Computed values

Crystal & Space group & System & Theory & Remark & Result \\
\hline
orthorhombic InYBa2Te5 & Cmc21 & (010) face, Te termination above Te & r2SCAN+rVV10 & - & Te surface-atom displacement along the outward normal, referenced to the slab center -0.01 angstrom \\
Ba2InAlO5 & P63/mmc & (10-10) surface, ending in half a plane of O over Ba3In2O2, 4 O and Ba2Al4O4, from the bulk band edges & r2SCAN meta-GGA & - & electron affinity χ 2.84 eV \\
HfSiO4 & I41/amd & La on Hf's site next to P on Si's site & HSE06 hybrid DFT & shallow levels aren't counted & upper limit of the stable charge-state range 1 e \\
orthorhombic KNOF2 & Pnma & neutral O monovacancy, O-rich & r2SCAN meta-GGA & - & formation energy E_f 4.07 eV \\
cubic Ga8As7P & F-43m & O substituting for As, 4a site (0, 0, 0), most favorable growth conditions for the defect & r2SCAN with HSE06 band edges & further charges may be stable & formation energy in the +1 charge state with the Fermi level at the valence band maximum 1.63 eV; formation energy in the 0 charge state with the Fermi level at the valence band maximum 2.45 eV \\
rhombohedral ZnCdSe2 & R3m & Se-on-Zn antisite & r2SCAN+rVV10 with HSE06 band edges & - & emission linewidth at 300 K for electron capture by the +1 charge state 0.37 eV \\
baddeleyite (ZrO2) & - & Hf-Si pair (Hf(Zr)–Si(Zr)) & HSE06 hybrid DFT & some electrons of Hf_Zr–Si_Zr(-2) may be the host's own; shallow levels aren't counted & lowest charge at which the defect is stable -2 e \\
hexagonal AlCa3Na3P4 & P63mc & (11-20) face, Na (out of NaCaP) termination above CaP (out of NaCaP) and NaCaAlP2, from the bulk band edges & HSE06 hybrid DFT & - & E_vac − E_VBM 2.85 eV \\
orthorhombic Ti2BN & Cmcm & (110) face, Ti termination above N, Ti and B & r2SCAN meta-GGA & - & direction-averaged surface stress (tensile positive) -0.2 N/m \\
rhombohedral W2Ag3Na3O6F6 & R-3 & O monovacancy, Δμ from equilibrium with the host's decomposition products & r2SCAN with HSE06 band edges & further charges may be stable & formation energy ΔEf with the Fermi level at the center of the bandgap 2.88 eV \\
triclinic CuP10 & P-1 & - & HSE06 hybrid DFT & - & calculated energy band gap of an isolated layer 1.97 eV \\
orthorhombic ZnCaO2 & Pnma & (001) face, O termination above Zn, from the bulk band edges & r2SCAN meta-GGA & - & E_vac − E_VBM 7.06 eV \\